DFT results

At the DFT (r2SCAN) level, CeNbO4 [C2/c] shows a near-Fermi-level density of states (DOS, window half-width ≈ 0.4 eV) of 0.669 states/eV per atom, a spin polarization ratio near the Fermi energy of 88.82 % and a maximum atom-resolved spin moment of 0.826 Bohr magnetons.
According to DFT (r2SCAN), Cd substituting for Al in La4AlSn3 [Pmm2] (1 in 4) has a near-Fermi-level density of states (DOS, window half-width ≈ 0.4 eV) of 0.814 states/eV per atom.